Simulation summary

Formula & Symmetry & Method & Result \\
\hline
monoclinic C8H11FeO5 & P21/m & r2SCAN+rVV10 & mean Bader basin volume (Fe) 7.5 Å³; mean Bader basin volume (H) 6.3 Å³; mean Bader basin volume (C) 7.1 Å³; mean Bader basin volume (O) 14.9 Å³ \\
monoclinic Tl2BiP2S7 & C2/c & r2SCAN+rVV10 & electrons per atom (filled shells, P 3p) 2.9; electrons per atom (filled shells, S 3p) 4.5; band centre from the valence band top (filled shells, S 3p) -2.26 eV \\